compound	system	functional	remark	result
4H-silicon carbide	vacancy-Mg pair (V_C–Mg_Si), on a hexagonal C lattice site and a quasi-cubic Si lattice site, total spin moment 0 μB in the 0 charge state and 1 μB in the -1 charge state	HSE06	such values missed their lab check	full width at half maximum of the emission band at 0 K for electron capture at charge 0 0.35 eV; free-to-bound emission linewidth at 0 K (hole capture in charge state -1) 0.39 eV
methylated a-SiO2 (SiOCH model) with 2.8 Si-CH3 and 1.4 OH per nm²	reaction triazole → C2H2N3* + H* (by N-H scission, opening one of the surface's Si-O bonds; triazole = 1,2,4-triazole), surface cell area 1.45 nm², p = 10 Pa	transition-state theory on HSE06-D3(BJ)//r2SCAN+rVV10	r2SCAN+rVV10 missed its lab check on sticking probabilities; one patch of a glass that a learned potential made; the product can fall back, so it assumes a further step that takes 1 s; the slab may have a lower form; with estimated vibrations	log10 of the net rate per site in s⁻¹ at 150 °C, for this reaction in the absence of competing ones -19.8; log10 of the net rate per site in s⁻¹ at 250 °C, for this reaction in the absence of competing ones -18.8; log10 of the net rate per site in s⁻¹ at 350 °C, for this reaction in the absence of competing ones -18.0; log10 of the net rate per site in s⁻¹ at 450 °C, for this reaction in the absence of competing ones -17.5
N-for-O substitution in amorphous In-Ga oxide with 3 In to every 1 Ga	oxygen site, original nearest neighbors: Ga 1.82 Å, In 2.23 Å, In 2.24 Å	r2SCAN	a learned potential made the glass; not checked against measurements, and a related check on crystals missed; one site in one model	O vacancy filling energy relative to ½N2 (q = 0 empty, q = -1 filled, EF at the CBM, negative if exothermic) 0.35 eV; O vacancy filling energy relative to ½N2 (q = +2 empty, q = -1 filled, EF at the CBM, negative if exothermic) 0.63 eV
gas-phase reaction WO2F2 + SiH4 → WO2HF + SiH3F	-	transition-state theory on CCSD(T)//PBE0-D3(BJ)	not checked against measurements	log10 of the effective first-order rate constant in s⁻¹ for 100 Pa of coreactant at 200 °C -4.3; log10 of the effective first-order rate constant in s⁻¹ for 100 Pa of coreactant at 300 °C -3.1; log10 of the effective first-order rate constant in s⁻¹ for 100 Pa of coreactant at 400 °C -2.2